DFT results

monoclinic SrCoO$_{2}$F (space group No. 4) by r²SCAN+U → atomic volume 12.6 Å³/atom
rhombohedral Sc$_{2}$HfN (space group No. 166) by r2SCAN → atomic volume 17.5 Å³/atom
tetragonal Tl$_{4}$HgPdSe$_{4}$ (space group No. 82) by r²SCAN+rVV10 → atomic volume 28.2 Å³/atom
tetragonal Mn$_{6}$C$_{2}$N (space group No. 141) by r²SCAN+rVV10 → atomic volume 10.7 Å³/atom